At the HSE06 level, a (001) slab of Hg₄MgS₅ [I4̄m2, #119] (terminated by a half-occupied layer of Hg, with S, Hg, S, Hg, S and Mg beneath, from the bulk band edges) shows an electron affinity χ of 5.01 eV. At the HSE06 level, the (001) surface of Cu4TiSe4 [I-42m] (ending in half a plane of Cu over 2 Se, from the bulk band edges) shows an electron affinity χ of 2.47 eV. According to r²SCAN, the (10-12) surface of Ba3Hf2TiO9 [P-3m1] (ending in half a plane of O over Ba3Hf2TiO3, from the bulk band edges) has an electron affinity χ of 3.25 eV. At the HSE06 level, a (001) slab of SnInCuSe₄ [I4̄, #82] (Sn-terminated, with 2 Se beneath, from the bulk band edges) shows an electron affinity χ of 3.76 eV. At the r²SCAN level, the (010) surface of CuZnF4 [C2/c] (ending in 4 F over Zn, from the bulk band edges) shows an electron affinity χ of 6.09 eV. At the HSE06 level, a (121̄) slab of euclase (BeAlSiO₅H) (terminated by Be (out of BeO₃), with 2 O, BeH, 3 O (out of BeO₃) and O beneath, from the bulk band edges) shows an electron affinity χ of 1.18 eV. According to HSE06, the (010) surface of MgHg3Te4 [Pmn21] (ending in Hg2Te2 over MgHgTe2, from the bulk band edges) has an electron affinity χ of 4.75 eV. According to r²SCAN, a (101̄) slab of Zr₂In₂MnS₆ [C2/m, #12] (terminated by 3 S, with MnIn₂Zr₂ beneath, from the bulk band edges) has an electron affinity χ of 3.90 eV. According to HSE06, the (010) surface of CaNb2O6 [Pbcn] (ending in 2 O over 2 O and 2 O, from the bulk band edges) has an electron affinity χ of 3.32 eV. According to HSE06, the (100) surface of Ga3AlSb4 [P-43m] (ending in half a plane of Ga over 2 Sb, from the bulk band edges) has an electron affinity χ of 3.61 eV. At the r2SCAN+U level, a (101) slab of MoCrO₄F [P4/nmm, #129] (terminated by a half-occupied layer of O, with a half-occupied layer of F, a half-occupied layer of O and Mo beneath, from the bulk band edges) shows an electron affinity χ of 5.86 eV. According to r2SCAN+rVV10, a (112) slab of CdAg₂SiTe₄ [I4̄2m, #121] (terminated by 2 Te, with Te beneath, from the bulk band edges) has an electron affinity χ of 4.68 eV. According to r²SCAN, the (100) surface of MgTi2O2(PO4)2 [P21/c] (ending in half a plane of Mg over O, from the bulk band edges) has an electron affinity χ of 4.92 eV. According to r2SCAN+U, a (001) slab of CoAgF₅ [C2/c, #15] (terminated by a half-occupied layer of F, with F and F beneath, from the bulk band edges) has an electron affinity χ of 7.60 eV. According to HSE06, a (110) slab of AlCuSeS [Cc, #9] (S-terminated, with Al, S and Al beneath, from the bulk band edges) has an electron affinity χ of 3.49 eV. At the HSE06 level, the (101) surface of Cu2AlBSe4 [I-4] (ending in Se over B, Se and Al, from the bulk band edges) shows an electron affinity χ of 3.27 eV. At the HSE06 level, the (100) surface of Rb2SnTe5 [I4/mcm] (ending in 2 Te over Rb2SnTe, from the bulk band edges) shows an electron affinity χ of 4.02 eV. According to HSE06, a (001) slab of cesium selenocyanate (CsSeCN) [Pnma, #62] (Se-terminated, with Cs beneath, from the bulk band edges) has an electron affinity χ of 0.83 eV. At the HSE06 level, a (110) slab of Cu₂Li₂TeO₆ [C2/m, #12] (O-terminated, with Cu beneath, from the bulk band edges) shows an electron affinity χ of 3.20 eV. At the HSE06 level, the (001) surface of Ag2SiS3 [P21/c] (ending in half a plane of Ag over 2 S, Ag, S, 2 Si, S, Ag, 2 S, 2 Ag and 2 S, from the bulk band edges) shows an electron affinity χ of 3.57 eV. According to HSE06, a (101) slab of Cd₄CsAs₃ [P4/mmm, #123] (terminated by a half-occupied layer of Cs, with Cd beneath, from the bulk band edges) has an electron affinity χ of 2.79 eV. According to r2SCAN+U, the (101) surface of MnSnGeO6 [P42nm] (ending in O over MnO, from the bulk band edges) has an electron affinity χ of 6.50 eV. According to r²SCAN, a (101̄1) slab of Ir₂SrP₂ [P3₂21, #154] (terminated by a half-occupied layer of SrIr, with P beneath, from the bulk band edges) has an electron affinity χ of 3.37 eV. At the r²SCAN level, a (112̄0) slab of Zn₂SeS [P3m1, #156] (Zn₂SeS-terminated, with Zn₂SeS beneath, from the bulk band edges) shows an electron affinity χ of 3.84 eV.